Computed values

formula  space group  case  theory  result
thortveitite-type In2Ge2O7  C2/m  +1% biaxial strain in the (001) plane  GAM  strain energy Es 1.232 meV per atom; average in-plane stress (tensile positive) 1.705 GPa
AsCdPSn  I2_12_12_1, no. 24  +2% biaxial strain parallel to (100)  r2SCAN+D3(BJ)-ATM  strain energy Es 5.016 meV per atom; average in-plane stress (tensile positive) 1.486 GPa
ordered CdS0.6Se0.4  I-4m2, no. 119  uniaxially strained by -2% along [001]  Stillinger-Weber (force field)  strain energy Es 2.563 meV per atom; uniaxial stress (+ tensile, − compressive) -1.568 GPa
GaInO7Zn4  P6_3/mmc, no. 194  +1.2% biaxial strain parallel to (0001)  BEEF-vdW  strain energy Es 2.492 meV per atom; average in-plane stress (tensile positive) 2.843 GPa
Li3N  Pm-3m  -1% uniaxial strain along [001]  vdW-DF-cx  strain energy Es 0.527 meV per atom; uniaxial stress (+ tensile, − compressive) -1.095 GPa
PdTiZr  P4/nmm, no. 129  -0.8% biaxial strain parallel to (001)  MACE-MPA-0 (machine-learned potential)  strain energy Es 0.666 meV per atom; average in-plane stress (tensile positive) -0.741 GPa
stannite Cu2ZnGeSe4  I-42m  +2% biaxial strain in the (001) plane  SOGGA  strain energy Es 3.759 meV per atom; average in-plane stress (tensile positive) 1.437 GPa
ordered Sc0.75In0.25N  P4/mmm, no. 123  [001] axis strained by +1.5%, remaining dimensions unchanged  DFT-r2SCAN  strain energy Es 2.522 meV per atom; uniaxial stress (+ tensile, − compressive) 4.881 GPa